Formula	Symmetry	System	Method	Computed Eg [eV]
SrAu2O4	I4_1/a	-	TASK	2.1
CsKAu2F8	Imm2	in the CsRbAu2F8 lattice	r2SCAN meta-GGA	2.9
Zr2Zn2GaSn	P-6m2	in the Zr2Zn2GaAl lattice	DFT (PBEsol)	0.0
YTiIr2	P4/mmm	-	HSE12s	0.0